compound; space group; method; result; observed
RbOsH₂Br₈; P-1; r2SCAN+rVV10 shifted to the HSE06 gap; "zero-frequency electronic refractive index 2.32; ε∞ 5.38; refractive index at 589 nm 2.48; birefringence Δn at long wavelengths 0.252; birefringence value (Δn) at λ = 589 nm 0.884; direct-transition absorption onset at α = 1 × 10⁴ cm⁻¹ 1.63 eV"; -
AuOsBr₆; C2/m; r2SCAN+rVV10 shifted to the HSE06 gap; "zero-frequency electronic refractive index 2.82; ε∞ 7.92; refractive index at 589 nm 2.71; birefringence Δn at long wavelengths 0.764; birefringence value (Δn) at λ = 589 nm 1.374; direct-transition absorption onset at α = 1 × 10⁴ cm⁻¹ 1.32 eV"; -
Ba₃PrRhO₆; R-3c; r2SCAN shifted to the HSE06 gap; "zero-frequency electronic refractive index 2.12; ε∞ 4.48; refractive index at 589 nm 2.18; birefringence Δn at long wavelengths 0.113; birefringence value (Δn) at λ = 589 nm 0.130; Abbe coefficient 24"; -
CaWO4; P21/c; r2SCAN shifted to the HSE06 gap; "zero-frequency electronic refractive index 2.23; ε∞ 4.96; refractive index at 589 nm 2.34; birefringence Δn at long wavelengths 0.120; birefringence value (Δn) at λ = 589 nm 0.123; direct-transition absorption onset at α = 1 × 10⁴ cm⁻¹ 2.83 eV"; CaWO4 (scheelite, I41/a): refractive index = 1.918 (at 589 nm), electronic permittivity = 3.65 (in the basal plane), size of the birefringence = 0.017 (single crystal, natural gem mineral)
AuS2Cl2; P-1; r2SCAN+rVV10 shifted to the HSE06 gap; "zero-frequency electronic refractive index 2.70; ε∞ 7.30; birefringence Δn at long wavelengths 1.511; birefringence value (Δn) at λ = 589 nm 0.736; direct-transition absorption onset at α = 1 × 10⁴ cm⁻¹ 1.55 eV; calculated onset–gap separation (E_onset − E_gap) 0.07 eV"; -
Ac2Pu2O7; Fd-3m; r2SCAN shifted to the HSE06 gap; "zero-frequency electronic refractive index 2.03; ε∞ 4.14; refractive index at 589 nm 2.09; Abbe coefficient 24; direct-transition absorption onset at α = 1 × 10⁴ cm⁻¹ 3.26 eV; calculated onset–gap separation (E_onset − E_gap) 0.16 eV"; -
Ba₂Fe₃O₈; P-1; r2SCAN+U shifted to the HSE06 gap; "zero-frequency electronic refractive index 2.32; ε∞ 5.36; refractive index at 589 nm 2.57; birefringence Δn at long wavelengths 0.493; birefringence value (Δn) at λ = 589 nm 0.706; direct-transition absorption onset at α = 1 × 10⁴ cm⁻¹ 2.48 eV"; -
C₈H₁₀CuN₄O₆; P-1; r2SCAN+rVV10 shifted to the HSE06 gap; "zero-frequency electronic refractive index 1.73; ε∞ 3.00; refractive index at 589 nm 1.77; birefringence Δn at long wavelengths 0.387; birefringence value (Δn) at λ = 589 nm 0.436; Abbe coefficient 25"; -
tetragonal TlInTe₂; -; r2SCAN+rVV10 shifted to the HSE06 gap; "zero-frequency electronic refractive index 3.36; ε∞ 11.3; refractive index at 589 nm 4.17; birefringence Δn at long wavelengths 0.147; birefringence value (Δn) at λ = 589 nm 0.393; direct-transition absorption onset at α = 1 × 10⁴ cm⁻¹ 1.55 eV"; -
WO₂F₂; Cc; r2SCAN+rVV10 shifted to the HSE06 gap; "zero-frequency electronic refractive index 1.98; ε∞ 3.92; refractive index at 589 nm 2.03; birefringence Δn at long wavelengths 0.244; birefringence value (Δn) at λ = 589 nm 0.275; Abbe coefficient 29"; -
MnSe3O9; Cc; r2SCAN+U shifted to the HSE06 gap; "zero-frequency electronic refractive index 1.81; ε∞ 3.28; refractive index at 589 nm 1.86; birefringence Δn at long wavelengths 0.050; birefringence value (Δn) at λ = 589 nm 0.060; Abbe coefficient 21"; -
SrMnCl5; C2/c; r2SCAN+U+rVV10 shifted to the HSE06 gap; "zero-frequency electronic refractive index 1.88; ε∞ 3.52; refractive index at 589 nm 2.00; birefringence Δn at long wavelengths 0.231; birefringence value (Δn) at λ = 589 nm 0.347; direct-transition absorption onset at α = 1 × 10⁴ cm⁻¹ 2.42 eV"; -
Cs₃WCl₇; P4/mbm; r2SCAN+U+rVV10 shifted to the HSE06 gap; "zero-frequency electronic refractive index 1.83; ε∞ 3.35; refractive index at 589 nm 1.90; birefringence Δn at long wavelengths 0.028; birefringence value (Δn) at λ = 589 nm 0.036; direct-transition absorption onset at α = 1 × 10⁴ cm⁻¹ 2.76 eV"; -
LiTl(BF₄)₂; R-3; r2SCAN shifted to the HSE06 gap; "zero-frequency electronic refractive index 1.48; ε∞ 2.20; refractive index at 589 nm 1.50; birefringence Δn at long wavelengths 0.004; birefringence value (Δn) at λ = 589 nm 0.004; Abbe coefficient 59"; -
C₆H₁₄Cl₄N₄; Pnnm; r2SCAN+rVV10 shifted to the HSE06 gap; "zero-frequency electronic refractive index 1.76; ε∞ 3.11; refractive index at 589 nm 1.80; birefringence Δn at long wavelengths 0.145; birefringence value (Δn) at λ = 589 nm 0.161; Abbe coefficient 32"; -
CsRbWF₆; P-31c; r2SCAN+U shifted to the HSE06 gap; "zero-frequency electronic refractive index 1.46; ε∞ 2.13; refractive index at 589 nm 1.47; birefringence Δn at long wavelengths 0.014; birefringence value (Δn) at λ = 589 nm 0.012; direct-transition absorption onset at α = 1 × 10⁴ cm⁻¹ 6.12 eV"; -
Li₂BaZrF₈; I-4; r2SCAN shifted to the HSE06 gap; "zero-frequency electronic refractive index 1.50; ε∞ 2.26; refractive index at 589 nm 1.51; birefringence Δn at long wavelengths 0.008; birefringence value (Δn) at λ = 589 nm 0.009; Abbe coefficient 88"; -
Sr₂YCu₂AlO₇; Ima2; r2SCAN shifted to the HSE06 gap; "zero-frequency electronic refractive index 2.08; ε∞ 4.32; refractive index at 589 nm 2.20; birefringence Δn at long wavelengths 0.357; birefringence value (Δn) at λ = 589 nm 0.487; Abbe coefficient 9.8"; -
Bi₃AlO₆; Cmc2₁; r2SCAN shifted to the HSE06 gap + SOC; "zero-frequency electronic refractive index 2.39; ε∞ 5.71; refractive index at 589 nm 2.53; birefringence Δn at long wavelengths 0.034; birefringence value (Δn) at λ = 589 nm 0.039; Abbe coefficient 12"; -
Lu₂Mo₃O₁₂; C2/c; r2SCAN shifted to the HSE06 gap; "zero-frequency electronic refractive index 2.16; ε∞ 4.67; refractive index at 589 nm 2.22; birefringence Δn at long wavelengths 0.103; birefringence value (Δn) at λ = 589 nm 0.114; Abbe coefficient 25"; -
Li₂CaThTe₄; P2/m; r2SCAN+rVV10 shifted to the HSE06 gap; "zero-frequency electronic refractive index 2.71; ε∞ 7.36; refractive index at 589 nm 3.11; birefringence Δn at long wavelengths 0.099; birefringence value (Δn) at λ = 589 nm 0.119; direct-transition absorption onset at α = 1 × 10⁴ cm⁻¹ 2.38 eV"; -
NiPtF₆; R-3; r2SCAN+U shifted to the HSE06 gap; "zero-frequency electronic refractive index 1.75; ε∞ 3.07; refractive index at 589 nm 1.79; birefringence Δn at long wavelengths 0.022; birefringence value (Δn) at λ = 589 nm 0.026; Abbe coefficient 31"; -
AgBi₂RuO₆; R3; r2SCAN shifted to the HSE06 gap; "zero-frequency electronic refractive index 2.97; ε∞ 8.82; refractive index at 589 nm 3.62; birefringence Δn at long wavelengths 0.300; birefringence value (Δn) at λ = 589 nm 1.085; direct-transition absorption onset at α = 1 × 10⁴ cm⁻¹ 1.76 eV"; -
Cm(NO₃)(SO₄)·3H₂O; P2₁/m; r2SCAN+rVV10 shifted to the HSE06 gap; "zero-frequency electronic refractive index 1.64; ε∞ 2.69; refractive index at 589 nm 1.65; birefringence Δn at long wavelengths 0.122; birefringence value (Δn) at λ = 589 nm 0.131; Abbe coefficient 60"; -
Bi₂O₃; R-3c; r2SCAN shifted to the HSE06 gap; "zero-frequency electronic refractive index 2.47; ε∞ 6.08; refractive index at 589 nm 2.60; birefringence Δn at long wavelengths 0.015; birefringence value (Δn) at λ = 589 nm 0.035; Abbe coefficient 15"; Bi2O3 (α (bismite), P21/c): refractive index = 2.42 (at 589 nm)
Cu₂FeCl₆; P-1; r2SCAN+U+rVV10 shifted to the HSE06 gap; "zero-frequency electronic refractive index 2.26; ε∞ 5.10; refractive index at 589 nm 2.24; birefringence Δn at long wavelengths 0.495; birefringence value (Δn) at λ = 589 nm 0.895; direct-transition absorption onset at α = 1 × 10⁴ cm⁻¹ 1.32 eV"; -
NaCrVSe₄; Pm; r2SCAN shifted to the HSE06 gap; "zero-frequency electronic refractive index 3.38; ε∞ 11.4; refractive index at 589 nm 2.99; birefringence Δn at long wavelengths 1.108; birefringence value (Δn) at λ = 589 nm 0.637; direct-transition absorption onset at α = 1 × 10⁴ cm⁻¹ 0.95 eV"; -
KNiRhS3; P21/m; r2SCAN shifted to the HSE06 gap; "zero-frequency electronic refractive index 2.87; ε∞ 8.24; refractive index at 589 nm 3.77; birefringence Δn at long wavelengths 0.754; birefringence value (Δn) at λ = 589 nm 1.694; direct-transition absorption onset at α = 1 × 10⁴ cm⁻¹ 2.08 eV"; -
Ca₄TcN₅; I4; r2SCAN shifted to the HSE06 gap; "zero-frequency electronic refractive index 2.91; ε∞ 8.49; refractive index at 589 nm 4.43; birefringence Δn at long wavelengths 0.580; birefringence value (Δn) at λ = 589 nm 2.174; direct-transition absorption onset at α = 1 × 10⁴ cm⁻¹ 2.07 eV"; -
C24H26Cd2N4O10; P-1; r2SCAN+rVV10 shifted to the HSE06 gap; "zero-frequency electronic refractive index 1.75; ε∞ 3.05; refractive index at 589 nm 1.79; birefringence Δn at long wavelengths 0.338; birefringence value (Δn) at λ = 589 nm 0.391; Abbe coefficient 23"; -
Na₄AgCl₅; Immm; r2SCAN shifted to the HSE06 gap; "zero-frequency electronic refractive index 1.67; ε∞ 2.78; refractive index at 589 nm 1.69; birefringence Δn at long wavelengths 0.016; birefringence value (Δn) at λ = 589 nm 0.020; Abbe coefficient 42"; -
Na₃LuSi₂O₇; P6₃/m; r2SCAN shifted to the HSE06 gap; "zero-frequency electronic refractive index 1.59; ε∞ 2.54; refractive index at 589 nm 1.61; birefringence Δn at long wavelengths 0.003; birefringence value (Δn) at λ = 589 nm 0.004; Abbe coefficient 61"; -